Calculations on trimethylgallium adsorbed on a full inhibitor layer of butanethiol (bound by BuSH + OH* → C4H9S* + H2O; 3.3 per nm²) on amorphous HfO2 with 6.7 OH per nm² (1.19 nm² cell) with transition-state theory on ωB97M-V//r2SCAN+rVV10 (remark: not checked against measurements; one patch of a glass that a learned potential made; with estimated vibrations) yield an Arrhenius activation energy Ea,des for desorption of the intact molecule, T = 250 °C of 0.95 eV, a lg(k_des/s⁻¹), molecular desorption, T = 150 °C of 8.6, a lg(k_des/s⁻¹), molecular desorption, T = 250 °C of 10.8 and a lg(k_des/s⁻¹), molecular desorption, T = 350 °C of 12.2.